First-principles data

Compound  Space group  Functional  Result
MnFeCl4  C2/m  r2SCAN+U+rVV10  second-order elastic constant C46 3.8 GPa
Cr2Ag2O7  C2/m  DFT-r2SCAN  second-order elastic constant C46 0.5 GPa
Ru4NbSc3  I4/mmm  DFT-r2SCAN  second-order elastic constant C11 291 GPa; second-order elastic constant C12 150 GPa; second-order elastic constant C13 99.8 GPa; second-order elastic constant C33 325 GPa; second-order elastic constant C44 66.4 GPa; second-order elastic constant C66 121 GPa
Mo2La2O9  P1  DFT-r2SCAN  second-order elastic constant C11 179 GPa; second-order elastic constant C12 61.6 GPa; second-order elastic constant C13 63.3 GPa; second-order elastic constant C22 130 GPa; second-order elastic constant C23 48.8 GPa; second-order elastic constant C33 124 GPa
Sn2CoTb  P-1  DFT-r2SCAN  second-order elastic constant C45 0.9 GPa; second-order elastic constant C46 0.2 GPa; second-order elastic constant C56 0.8 GPa
Mg6NiRh5  Immm  DFT-r2SCAN  second-order elastic constant C11 217 GPa; second-order elastic constant C12 92.8 GPa; second-order elastic constant C13 60.1 GPa; second-order elastic constant C22 184 GPa; second-order elastic constant C23 91.4 GPa; second-order elastic constant C33 218 GPa
V2Ti3O9  C2/c  r2SCAN+U  second-order elastic constant C46 10.4 GPa
InSc2Y  P4/mmm  DFT-r2SCAN  second-order elastic constant C11 103 GPa; second-order elastic constant C12 44.8 GPa; second-order elastic constant C13 33.1 GPa; second-order elastic constant C33 90.2 GPa; second-order elastic constant C44 35.2 GPa; second-order elastic constant C66 54.4 GPa
C10H10N8  P21/c  r2SCAN+rVV10  second-order elastic constant C44 16.6 GPa; second-order elastic constant C55 11.3 GPa; second-order elastic constant C66 9.8 GPa; second-order elastic constant C15 2.3 GPa; second-order elastic constant C25 4.5 GPa; second-order elastic constant C35 9.7 GPa
Ag2Rh2La3Si4  Immm  DFT-r2SCAN  second-order elastic constant C44 64.1 GPa; second-order elastic constant C55 46.1 GPa; second-order elastic constant C66 68.7 GPa
Pd6SrSb4  P-6m2  DFT-r2SCAN  second-order elastic constant C11 150 GPa; second-order elastic constant C12 105 GPa; second-order elastic constant C13 85.9 GPa; second-order elastic constant C33 158 GPa; second-order elastic constant C44 31.0 GPa
jeppeite (Ti6K2O13)  -  DFT-r2SCAN  second-order elastic constant C46 2.7 GPa